{"compound": "CdMgTe₄Zn₂", "space_group": "I-42m", "method": "evGW0", "theoretical band gap Eg [eV]": 2.66}
{"compound": "BaCoO₆SrU", "space_group": "P-1", "method": "r2SCAN+U", "E_form [eV atom⁻¹]": -2.94}
{"compound": "FrRu2P2", "space_group": "Amm2", "method": "r²SCAN", "elongation of the equilibrium morphology": 1, "ECS flatness": 5.61, "proportion of the equilibrium particle surface occupied by the dominant facet type [%]": 72, "Wulff-averaged surface energy [J/m²]": 0.42, "formation energy of a 5-nanometer particle [eV atom⁻¹]": -0.516, "sphericity of the Wulff shape": 0.59}
{"compound": "FeMoTa₄", "space_group": "P4/mmm", "system": "(116) slab", "method": "r²SCAN", "E_surf [J/m²]": 3.05}
{"compound": "ordered Na₀.₈₇₅Li₀.₁₂₅", "space_group": "P4/nmm", "method": "r²SCAN", "magnetization M [Bohr magnetons per atom]": 0.00}
{"compound": "Cu₃Ir", "space_group": "Pmmn", "method": "r²SCAN", "mean atomic volume [A^3/atom]": 12.4}
{"compound": "As₂B₇BeCrO₃₂V₅", "space_group": "P2", "method": "HSE", "theoretical band gap Eg [eV]": 3.44}
{"compound": "O₇Pb₂Rb₂Ti₂", "space_group": "P-3m1", "method": "DD-r2SCANH with spin-orbit coupling", "smallest vertical gap relative to the band gap Eg, both from DD-r2SCANH [eV]": 0.13}